Simulation summary

ZnS, sheet by GGA-PBE => ionization energy 6.06 eV
ordered Sn0.5Ge0.5SSe, sheet by GGA-PBEsol (remark: doubtful) => ionization energy 5.78 eV
BiAsTa2O4S4, sheet, on the lattice of BiPTa2O4S4 by GGA-PBEsol (remark: doubtful) => ionization energy 6.22 eV
MoO3, sheet by HSE06@PBE => ionization energy 9.58 eV
ordered GeS0.5Se0.5, sheet by SCAN => ionization energy 4.43 eV
ordered GaTe0.25Se0.5S0.25, sheet by HSE06@PBE (remark: doubtful) => ionization energy 5.72 eV
ordered Sn0.5Si0.25Ge0.25Se2, sheet by r2SCAN+rVV10 => ionization energy 6.07 eV
ordered Sb2S1.5Te1.5, sheet, +0.5% biaxial strain in its plane by LAK (remark: doubtful) => ionization energy 6.06 eV
PtS2, sheet, +4% biaxial strain in its plane by GGA-PBEsol => ionization energy 6.24 eV
ordered Hf0.5Ti0.5SSe, sheet, +1.6% uniaxial strain along a shortest lattice vector by GGA-PBE => ionization energy 5.52 eV
ZrSnS4, sheet by r²SCAN => ionization energy 6.93 eV
LaYGeI2, sheet, -0.75% biaxial strain in its plane by HSE06@PBE (remark: doubtful) => ionization energy 4.94 eV
ordered GeSe0.5Te0.5, sheet, -2% uniaxial strain in its plane, at right angles to a shortest lattice vector by LDA => ionization energy 4.49 eV
SnPbSSe, sheet, +2.25% biaxial strain in its plane by r²SCAN (remark: doubtful) => ionization energy 3.86 eV
InS, sheet, -1.5% uniaxial strain in its plane, at right angles to a shortest lattice vector by LDA => ionization energy 6.63 eV
ordered ZrSe1.5S1.5, sheet, +2% biaxial strain in its plane by r²SCAN (remark: doubtful) => ionization energy 5.66 eV
ordered Hf0.5Zr0.5Se2, sheet, +2% biaxial strain in its plane by r²SCAN => ionization energy 6.12 eV
HfSSe, sheet by LAK (remark: doubtful) => ionization energy 6.35 eV
ordered InTe0.5Se0.5, sheet by HSE06@PBE (remark: doubtful) => ionization energy 5.76 eV
MoSTe, sheet, -1% uniaxial strain along a shortest lattice vector by GGA-PBE (remark: doubtful) => ionization energy 5.84 eV
NiI2, sheet by GGA-PBE => ionization energy 5.24 eV
GaNbO2Se2, sheet by GGA-PBE (remark: doubtful) => ionization energy 5.58 eV
GeSb2Te4, sheet, +1% biaxial strain in its plane by GGA-PBEsol (remark: doubtful) => ionization energy 4.63 eV
ordered W0.5Mo0.5O3, sheet by HSE (remark: doubtful) => ionization energy 9.75 eV
SnBi2Te4, sheet by GGA-PBE => ionization energy 5.02 eV
ZrS2, sheet, +4.8% uniaxial strain in its plane, at right angles to a shortest lattice vector by GGA-PBEsol => ionization energy 6.34 eV
CaH2O2, sheet, -3% biaxial strain in its plane by GGA-PBE => ionization energy 4.85 eV
ZrSnSSe3, sheet by HSE (remark: doubtful) => ionization energy 6.49 eV
Hf3S5Se, sheet by GGA-PBE => ionization energy 6.14 eV
Hf3ZrSe8, sheet, +2.25% biaxial strain in its plane by RPBE+SOC => ionization energy 5.53 eV
Sn2SSe, sheet, +0.8% uniaxial strain in its plane, at right angles to a shortest lattice vector by GGA-PBE => ionization energy 4.44 eV
GaSe, sheet, +1% biaxial strain in its plane by LDA => ionization energy 5.99 eV